First-principles data

## NiAgPd2In2 (space group P3m1, trigonal), +2% biaxial strain in the (11-20) plane, other dimensions held
DFT (r2SCAN) results
mean NN distance: 2.714 Å
d_min(Ag–first shell): 2.782 Å
distance from silver to the furthest atom in its first coordination sphere: 3.217 Å